{"formula": "monoclinic zirconium dioxide", "case": "defect pair of Si incorporated on the Zr sublattice and Ti incorporated on the Zr sublattice, charge -1, spin 1/2, about C1 symmetry, nucleus: O with 1 Si at 1.65 Å, 1 Ti at 2.03 Å and 1 Zr at 2.10 Å, 2.03 Å from the atom with the most spin", "xc": "r2SCAN on HSE06 geometries", "remark": "in a test radical the isotropic part was over 25% off the all-electron value", "¹⁷O hyperfine coupling (A_xx + A_yy + A_zz)/3 [MHz]": 2.66, "¹⁷O anisotropic HFCC A_aniso (A∥ = A_iso + 2A_aniso) [MHz]": -0.99}
{"formula": "α-aluminum oxide", "sg": "R-3c, rhombohedral", "case": "Au interstitial, charge 0, spin 1/2, about C1 symmetry, nucleus: O with 3 Al at 1.82 to 1.99 Å and 1 Au at 2.13 Å, 2.13 Å from the atom with the most spin", "xc": "DD-PBE0 on HSE06 geometries", "remark": "this charge is never the stable one", "¹⁷O hyperfine coupling (A_xx + A_yy + A_zz)/3 [MHz]": -114, "¹⁷O anisotropic HFCC A_aniso (A∥ = A_iso + 2A_aniso) [MHz]": -23.3, "¹⁷O NQCC [MHz]": 2.70, "integrated spin magnetization in the atom's Voronoi volume [electrons]": 0.132}
{"formula": "baddeleyite-type hafnia", "case": "defect pair of Ti incorporated on the Hf sublattice and Zr incorporated on the Hf sublattice, charge +1, spin 1/2, about C1 symmetry, nucleus: O with 3 Hf at 2.15 to 2.24 Å and 1 Ti at 2.24 Å, 2.83 Å from the atom with the most spin", "xc": "DD-PBE0 on HSE06 geometries", "¹⁷O hyperfine coupling (A_xx + A_yy + A_zz)/3 [MHz]": -3.14, "¹⁷O anisotropic HFCC A_aniso (A∥ = A_iso + 2A_aniso) [MHz]": -3.41, "¹⁷O NQCC [MHz]": -1.66, "integrated spin magnetization in the atom's Voronoi volume [electrons]": 0.018}
{"formula": "HfZrO4", "sg": "Pc", "case": "Ta on Hf's site next to interstitial H, polar orthorhombic phase, Hf and Zr in alternate (001) planes, charge +1, spin 1/2, about C1 symmetry, nucleus: O with 1 Ta at 2.05 Å, 1 Zr at 2.15 Å, 1 Hf at 2.17 Å and 1 H at 2.18 Å, 2.05 Å from the atom with the most spin", "xc": "HSE06", "remark": "this charge is never the stable one", "¹⁷O hyperfine coupling (A_xx + A_yy + A_zz)/3 [MHz]": 4.05, "¹⁷O anisotropic HFCC A_aniso (A∥ = A_iso + 2A_aniso) [MHz]": -4.06, "¹⁷O NQCC [MHz]": 2.59, "η_EFG": 0.24, "integrated spin magnetization in the atom's Voronoi volume [electrons]": 0.038, "N_s↑ − N_s↓ in the atom's PAW sphere [electrons]": -0.001}
{"formula": "β-Ga2O3", "sg": "C2/m", "case": "C on O's site next to a vacancy of O, charge -1, spin 1/2, on the O site with 3 Ga at a mean 1.91 Å and the O site with 4 Ga at a mean 2.01 Å, about Cs symmetry, nucleus: O with 3 Ga at 1.83 to 1.93 Å, 1.86 Å from the atom with the most spin, mean of 2 alike", "xc": "PBEsol on HSE06 geometries", "remark": "this charge is never the stable one", "¹⁷O hyperfine coupling (A_xx + A_yy + A_zz)/3 [MHz]": -52.8, "¹⁷O anisotropic HFCC A_aniso (A∥ = A_iso + 2A_aniso) [MHz]": -10.5, "¹⁷O NQCC [MHz]": 6.55, "integrated spin magnetization in the atom's Voronoi volume [electrons]": 0.068}